According to r2SCAN, the 12 O atoms (those within 4 Å of the defect) at interstitial H (charge -1; as H on metal; nearest metals In at 1.8 Å, Ga at 2.4 Å, Ga at 2.9 Å, In at 2.9 Å and Zn at 3.0 Å) in amorphous multicomponent oxide with In, Ga and Zn cations in a mole ratio of 3:2:1 (remark: not checked against measurements; a learned potential made the glass; usually not the lowest form at this charge; without the cell's charged background, about 0.2 eV higher per unit of positive charge) has a mean initial-state O 1s binding-energy shift (relative to the same atoms without the defect) of -0.07 eV.

At the r2SCAN level, the 13 O atoms (those within 4 Å of the defect) at an O vacancy (charge 0; the missing O was bonded to 2 In and 1 Ga; nearest metals In at 1.6 Å, Ga at 1.7 Å, In at 2.2 Å, In at 3.1 Å and Zn at 3.5 Å) in amorphous multicomponent oxide with In, Ga and Zn cations in a mole ratio of 3:1:1 (remark: not checked against measurements; a learned potential made the glass) shows a mean initial-state O 1s binding-energy shift (relative to the same atoms without the defect) of 0.02 eV.